Slack's formula on r²SCAN's elastic constants run on baddeleyite-type tantalum oxynitride finished: κL (Slack, 300 K) = 16.3 W m⁻¹ K⁻¹
r2SCAN meta-GGA run on Cs3IO5 (space group Cmcm), (111) surface finished: surface energy σ = 0.27 J m⁻²
r²SCAN+U run on In₂MoO₆ (space group P4₂/mnm, tetragonal) finished: BTE-calculated LTC along the a axis at 300 K using r2SCAN+U = 8.56 W m⁻¹ K⁻¹, lattice contribution to the thermal conductivity along b at 300 K (Peierls–Boltzmann equation, r2SCAN with a Hubbard U correction) = 8.56 W m⁻¹ K⁻¹, c-axis lattice thermal conductivity at 300 K from the Boltzmann transport equation with r2SCAN+U = 8.43 W m⁻¹ K⁻¹, lattice thermal conductivity along the most conductive direction at 300 K (BTE, r2SCAN+U) = 8.56 W m⁻¹ K⁻¹, mean free path at which the normalized cumulative κph reaches 0.5 at 300 K in r²SCAN+U BTE calculations = 23.7 nm, average lattice thermal conductivity of the isotopically pure crystal at 300 K (BTE, r2SCAN+U) = 8.59 W m⁻¹ K⁻¹
r2SCAN meta-GGA run on LiAg₃O₄(111) surface (space group P-1, triclinic) finished: workfunction = 6.08 eV
r2SCAN meta-GGA run on Sc₄Zn(001) surface (space group I4/mmm, tetragonal) finished: surface energy σ = 1.17 J m⁻²
r2SCAN meta-GGA run on SrCu₅P₃ (space group Cmcm, orthorhombic) finished: spin polarization of the current (negative for minority spin) = 0.00 %, minimum plasma frequency over all directions = 2.22 eV, maximum plasma frequency over all directions = 4.33 eV, resistivity–mean free path product = 19.8 10⁻¹⁶ Ω m², resistivity times electron mean free path along the axis where the product is smallest = 12.7 10⁻¹⁶ Ω m², ρλ along the worst axis = 41.5 10⁻¹⁶ Ω m²
r²SCAN, from the optical spectrum run on Tb₂Co₃Ge₅ (space group Ibam, orthorhombic) finished: Drude plasma energy ħω_p = 2.73 eV
AMSET without the carriers' screening of phonons (r²SCAN's bands fitted to HSE06's, with spin-orbit coupling) run on Cd₃BeTe₄ (space group P-43m, cubic) finished: fraction of hole scattering due to polar phonons in the pure crystal at 600 K = 94 %, p-type power factor anisotropy at 600 K (AMSET, best-axis peak over worst-axis value at the same doping) = 1.0, AMSET best-axis power factor S²σ at optimal hole doping at 600 K = 12.4 μW/(cm K²), p-type conductivity at p = 10¹⁹ cm⁻³ and 600 K (AMSET) = 27 S/cm, AMSET carrier mobility at a p-type doping level of 10¹⁹ cm⁻³ and T = 600 K = 17 cm² V⁻¹ s⁻¹